According to r2SCAN meta-GGA, an As dopant on an O site in ZnO (zinc oxide) (total spin moment of 0 μB in the +3 charge state and 1 μB in the +2 charge state) (remark: it has rearranged away from the named sites; the same atoms are lower as another defect; one charge is never the lowest (negative U); this method missed its lab check) has a (3+/2+) CTL above the VBM of 0.21 eV and a (3+/2+) CTL below the CBM of 1.05 eV.
According to DD-r2SCAN, a N dopant on an O site in rutile GeO2 (N↑ − N↓ equivalent to 1 μB at q = +4 and 0 μB at q = +3, higher-lying local minimum at q = +3) (remark: it has rearranged away from the named sites; the same atoms are lower as another defect; one charge is never the lowest (negative U)) has a (4+/3+) CTL above the VBM of 1.26 eV and a (4+/3+) CTL below the CBM of 3.74 eV.